{"formula": "Tl2O (dithallium oxide)", "case": "neutral missing O atom (v_O) in a sheet, 36-atom cell", "xc": "r2SCAN", "conduction band minimum below the vacuum level [eV]": 3.75}
{"formula": "Mg4SiGe", "sg": "P4/mmm", "case": "(101) surface, 14.5 Å film", "xc": "r2SCAN", "conduction band minimum below the vacuum level [eV]": 2.71}
{"formula": "rock-salt BaS", "sg": "Fm-3m", "case": "(001) surface, 16.1 Å film", "xc": "HSE06@PBE", "conduction band minimum below the vacuum level [eV]": 1.90, "experiment": "BaS (cubic, Fm-3m): electron affinity = 0.84 eV (800 K)"}
{"formula": "MgZnSSe (11-20)", "sg": "P3m1", "case": "6.1 Å film", "xc": "RPBE", "conduction band minimum below the vacuum level [eV]": 3.17}
{"formula": "YNbO4 (yttrium orthoniobate)", "sg": "P2/c", "case": "(001) surface, 5.3 Å film", "xc": "PBE0@PBE", "conduction band minimum below the vacuum level [eV]": 2.15}
{"formula": "BiSbSeTe2", "sg": "C2/m", "case": "sheet, 1 layer", "xc": "r²SCAN+D4", "conduction band minimum below the vacuum level [eV]": 4.28}
{"formula": "CdS (cadmium monosulfide)", "case": "(11-20) film, about 8 Å thick", "xc": "HSE03", "conduction band minimum below the vacuum level [eV]": 3.90}
{"formula": "InGaAs2 (11-20)", "sg": "P3m1", "case": "10.5 Å film", "xc": "PBEsol", "conduction band minimum below the vacuum level [eV]": 4.24}